Computed values

MnCo3Ge2 [P-3m1, no. 164] was studied in r²SCAN, where its maximum on-site magnetic moment equals 3.29 μB, its magnetic polarization J equals 1.01 T, its magnitude of the spin polarization at the Fermi level equals 57 % and its energy of the lowest non-ferromagnetic order relative to the ferromagnetic state equals 58 meV per magnetic atom. P6/mmm NdGa2(0001) on I41/amd ThSiO4(100) was studied in r2SCAN+rVV10, where its minimum interfacial distance equals 2.47 angstrom and its interface dipole potential equals 0.952 eV. cubic MgPd(111) on top of orthorhombic Cu2MgSiSe4(010) was studied in r2SCAN+rVV10 (remark: this method failed a lab check: work of separation), where its work of interfacial separation equals 1.26 J m-2. Within r2SCAN+rVV10, C2/m Zn2V2O7(111) on R-3m MgCN2(11-20), fit 2 is found to have a work of interfacial separation of 0.956 J m-2, a minimum interfacial distance of 2.00 angstrom and an interface dipole potential of 1.10 eV. Within r2SCAN+rVV10, hexagonal Pd2Si(10-10) on top of W(110) [Im-3m] is found to have a work of interfacial separation of 4.35 J m-2, a minimum interfacial distance of 2.47 angstrom and a contact potential difference Φ(Pd2Si) − Φ(W) of -0.265 eV. Within HSE06+SOC, an InGaAs (25% In)/ZnSe heterostructure, pseudomorphic on Ge(110) (remark: this method failed a lab check: barrier for electrons) is found to have a CBO (ZnSe relative to In0.25Ga0.75As) of 0.246 eV. Within r2SCAN+rVV10 with HSE06 band edges, an orthorhombic SrNb6O16(010)/tetragonal BaO2(001) stack is found to have a VBO (SrNb6O16 relative to BaO2) of -1.39 eV and a CBO (SrNb6O16 relative to BaO2) of -2.11 eV. Within r2SCAN+rVV10 with HSE06 band edges, monoclinic MoTe2(001) on top of rhombohedral RbDyS2(0001) (remark: this method failed a lab check: a barrier's change between two metals on one substrate; 4f levels left out) is found to have an electron injection barrier of 2.87 eV and a hole injection barrier of 0.270 eV. Within r2SCAN+rVV10 with HSE06 band edges, Ama2 Sr2GeSe4(010) on Fm-3m K2S(110) is found to have a VBO (Sr2GeSe4 relative to K2S) of -0.578 eV and a CBO (Sr2GeSe4 relative to K2S) of -1.30 eV. the a-Sm0.7Zn0.3O1.35/4H-SiC interface was studied in r2SCAN with hybrid band edges (remark: a learned potential made the glass; 4f levels left out), where its hole injection barrier equals 2.39 eV. Within r2SCAN+rVV10, tetragonal Sn(100) on top of trigonal SiTe2(0001) is found to have a work of interfacial separation of 0.574 J m-2, a minimum interfacial distance of 3.19 angstrom and a contact potential difference Φ(Sn) − Φ(SiTe2) of -0.875 eV. A (001)-oriented surface of Fe3In [Pmmn, no. 59] was studied in r²SCAN, where its work function equals 4.39 eV. The (11-21) surface of MgZn4Se5 [P3m1] was studied in r²SCAN, where its surface energy per unit area equals 0.46 J m-2. Within HSE06+SOC, a GaP/GaAs heterostructure, pseudomorphic on In0.25Ga0.75P(110) is found to have a CBO (GaAs relative to GaP) of -0.120 eV, a VBO (GaP relative to GaAs) of -0.552 eV, a calculated E_g(GaP) of 2.10 eV and a calculated E_g(GaAs) of 1.43 eV. rhombohedral MgAl2Se4(0001) on top of rhombohedral NaErS2(0001) was studied in r2SCAN+rVV10, where its work of interfacial separation equals 0.261 J m-2, its minimum interfacial distance equals 3.24 angstrom and its interface dipole potential equals 0.465 eV. Within r2SCAN+rVV10, tetragonal SrHCl(001) on top of tetragonal PbClF(001), coincidence cell 2 is found to have a work of interfacial separation of 0.181 J m-2, a minimum interfacial distance of 3.32 angstrom and an interface dipole potential of -0.0293 eV. Within r2SCAN+rVV10 with HSE06 band edges, a cubic Rb2S(111)/cubic RbCl(100) stack is found to have a VBO (Rb2S relative to RbCl) of 2.69 eV and a CBO (Rb2S relative to RbCl) of -0.645 eV. Within r²SCAN, Ni6SnSi [P4/mmm] is found to have a mean atomic volume of 11.5 Å³/atom. tetragonal Ag2BaGeS4(001) on top of cubic PbSe(100) was studied in r2SCAN+rVV10, where its work of interfacial separation equals 0.392 J m-2, its minimum interfacial distance equals 2.95 angstrom and its interface dipole potential equals 0.350 eV. Within r2SCAN+rVV10 with HSE06 band edges, a vertical WSe2/SnSe heterostructure of monolayers (remark: this method failed a lab check: barrier for holes) is found to have a VBO (SnSe relative to WSe2) of 0.556 eV. Within r2SCAN+rVV10 with HSE06 band edges, R3m MoS2(0001) on Pmc21 AlGaN2(100) [wurtzite (11-20)] is found to have a VBO (MoS2 relative to AlGaN2) of 0.902 eV and a CBO (MoS2 relative to AlGaN2) of -2.08 eV. In0.125Ga0.875As0.5625P0.4375/GaAs0.8125P0.1875 on AlAs0.8125P0.1875(001) was studied in HSE06+SOC, where its CBO (GaAs0.8125P0.1875 relative to In0.125Ga0.875As0.5625P0.4375) equals -4.3e-05 eV, its VBO (In0.125Ga0.875As0.5625P0.4375 relative to GaAs0.8125P0.1875) equals -0.0968 eV, its calculated E_g(In0.125Ga0.875As0.5625P0.4375) equals 1.61 eV and its calculated E_g(GaAs0.8125P0.1875) equals 1.52 eV. Within r2SCAN+rVV10, cubic PbSe(100) on top of trigonal CuScS2(11-20) is found to have a work of interfacial separation of 0.841 J m-2, a minimum interfacial distance of 2.45 angstrom and an interface dipole potential of -0.849 eV. orthorhombic SiS2(110) on top of hexagonal CdSe(10-10) was studied in r2SCAN+rVV10, where its work of interfacial separation equals 0.148 J m-2, its minimum interfacial distance equals 3.23 angstrom and its interface dipole potential equals -0.216 eV.